Simulation summary

formula & case & theory & remark & result \\
\hline
COOH(ads) on Cu(111) & - & RPBE//rev-vdW-DF2 & the same calculation in rev-vdW-DF2 missed its lab check & ΔE$_{f}$ (vs. H$_{2}$O(g), CH$_{4}$(g), H$_{2}$(g)) 2.91 eV \\
H_i near the a-HfO$_{2}$/a-InGaZnO$_{4}$ interface & 5.4 Å into the amorphous InGaZnO4 from interface 2, bonded to 1 O at charge +1, bonded to 1 O at charge -1, Fermi level at the VBM of amorphous InGaZnO4, against H2 molecules & HSE06 & one site in one model; its depth differs with its charge; not checked against measurements & E$_{form}$(q = +1) -3.58 eV \\
atomic B adsorbate on the Al$_{3}$Ti(110) surface with Al termination & - & RPBE//rev-vdW-DF2 & the same calculation in rev-vdW-DF2 missed its lab check; the surface itself rearranges & formation energy relative to BH$_{3}$(g) and H$_{2}$(g) 0.53 eV \\
RuO(EtCp) adsorbed on Ru(10-15) & - & optB88-vdW//rev-vdW-DF2 & the same calculation in rev-vdW-DF2 missed its lab check & formation energy referenced to solid Ru and gas-phase CH$_{4}$, H$_{2}$O and H$_{2}$ 4.50 eV \\
RhCl adsorbed on Rh(111) with a precoverage of 4.0 CO nm⁻² & surface cell area 1.01 nm² & r²SCAN+rVV10//rev-vdW-DF2 & the same calculation in rev-vdW-DF2 missed its lab check on clean surfaces; the slab's lower magnetic state isn't used & energy of formation from Rh(s), HCl(g) and H$_{2}$(g) -0.12 eV; shift in adsorption energy vs. the clean surface (positive if weaker) -0.23 eV \\
CH$_{2}$NH$_{2}$* on Si-terminated TiSi$_{2}$(021) (C49 phase, cell with a < c < b) & - & RPBE//rev-vdW-DF2 & the same calculation in rev-vdW-DF2 missed its lab check & ΔE$_{f}$ (vs. CH$_{4}$(g), NH$_{3}$(g), H$_{2}$(g)) 0.84 eV \\
an interstitial O2 molecule in amorphous In-Ga-Zn oxide (In:Ga:Zn = 2:1:1) & at a site beside a void where it rests at charge 0 as a triplet O2 molecule, with O bonded to In at 2.61 Å, and O bonded to Zn at 2.30 Å, Fermi level at the conduction band minimum, against O2 gas & HISS & a learned potential made the glass; not checked against measurements, and a related check on crystals missed; without dispersion; one site in one model & E$_{form}$, charge state 0 1.57 eV \\
CH$_{3}$CCH$_{2}$(ads) on Mo(110) & - & optB88-vdW//rev-vdW-DF2 & the same calculation in rev-vdW-DF2 missed its lab check; some starts fell apart, so it may be short-lived & formation energy relative to CH$_{4}$(g) and H$_{2}$(g) 1.39 eV \\